We ran r²SCAN+rVV10, from the optical spectrum on Sc4AsTe3 [P63/mmc] and found that its Drude plasma frequency is 2.88 eV. We ran r²SCAN, with independent particles on Ba10Bi4O3 [I4/mmm] and found that its Im(ñ) of the film at 193 nm is 1.41, its refractive index n of the film at 193 nm is 1.06 and its absorber thickness for OD = 3 at λ = 193 nm is 80 nm. We ran the Bethe-Salpeter equation (on r²SCAN's bands) on the zinc tantalum oxide ZnTaO3 [No. 2] and found that its lowest singlet exciton binding energy from the Bethe–Salpeter equation is 0.356 eV, its first bright exciton's oscillator strength in its most strongly absorbed polarisation is 4.9 per nm³, its total oscillator strength of the lowest bright exciton is 1.63 per nm³, its energy spacing from the lowest singlet exciton (S1) to the first nondark one is 0.000 meV and its splitting between the lowest singlet and the lowest bright exciton is 0.000 meV. When HfNi2ZnAl4 intermetallic [No. 139] is calculated with the Boltzmann equation for a metal (r²SCAN, scaled by Ziman's formula, with PBEsol's spin-orbit correction), the ρph(77 K) from Ziman's formula (r2SCAN, with any SOC correction) is 1.88 micro-ohm cm. When TlLuO3 [P63cm] is calculated with DFT-HSE06, the computed band gap Eg is 2.17 eV. When ilmenite-type MgGeO3 is calculated with an optimally tuned hybrid (PBE-based), the tuned fraction of short-range exact exchange is 28.8 % and the spatial spread of the Wannier orbital on which the hybrid functional is tuned is 0.85 Å². When a (010)-oriented surface of lithium lutetium tungsten oxide LiLuW2O8 [No. 13] is calculated with r²SCAN+rVV10, the E_surf is 0.78 J m-2. When Ca2PdCu intermetallic [No. 11] is calculated with r²SCAN, from the Fermi surface, the mean intraband plasma frequency is 4.19 eV. When Mn4Co5Ga intermetallic [No. 166] is calculated with DFT-r2SCAN, the ρ is 8.30 g/cc, the atomisation energy per atom is 4.10 eV/atom and the total density of states (TDOS) at EF is 0.70 per eV per atom. When Y2Ni2Se [R-3m] is calculated with DFT-r2SCAN, the cell volume per atom is 20.3 Å^3/atom. We ran linear response in r²SCAN on Zr6ON [No. 163] and found that its electron-phonon coupling constant λ is 0.31. When PrAg2Si2 [I4/mmm] is calculated with DFT-r2SCAN, the λ × mean-squared phonon energy is 139.1 meV² and the Allen-Dynes logarithmic average frequency ωln (r2SCAN, any SOC correction included) is 18.0 meV. When Y2ZrO5 [P21/c] is calculated with HSEsol, the computed Eg^dir is 5.56 eV, the ρ is 5.56 g/cc and the energy relative to competing phases is 56 meV per atom. We ran HSE06+D3 on the barium bismuth niobium oxide Ba2BiNbO6 [No. 148] and found that its cell volume per atom is 15.2 Å^3/atom. We ran DFT-r2SCAN on the calcium rhodium oxide CaRh2O4 [No. 62] and found that its ρ is 6.79 g/cc, its energy relative to competing phases is -45 meV per atom and its atomisation energy per atom is 5.12 eV/atom. We ran DFT-r2SCAN on YZnPO [No. 166] and found that its cell volume per atom is 16.4 Å^3/atom.